First-principles data

Calculations on Ni3Si (P6_3/mmc) with r²SCAN, from the Fermi surface yield a mean plasma frequency of 4.35 eV.

Calculations on HfNi3 (P6_3/mmc) with r²SCAN, from the Fermi surface yield a mean plasma frequency of 2.46 eV.

Calculations on Nb2IrAl3 (P6_3/mmc) with r²SCAN, from the Fermi surface yield a mean plasma frequency of 2.95 eV.

Calculations on Co3Al2Si (P-3m1) with r²SCAN, from the Fermi surface yield a mean plasma frequency of 5.44 eV.

Calculations on Hf3ZrNi4 (Imm2) with r²SCAN, from the Fermi surface yield a mean plasma frequency of 3.61 eV.

With r²SCAN, from the Fermi surface, we obtain for L12 TiIr3 (Pm-3m) a mean plasma frequency of 5.88 eV.

With r²SCAN, from the Fermi surface, we obtain for TaFeCo (Imma) a mean plasma frequency of 3.69 eV.

With r²SCAN, from the Fermi surface, we obtain for MoRu5Al7 (P4/nmm) a mean plasma frequency of 3.90 eV.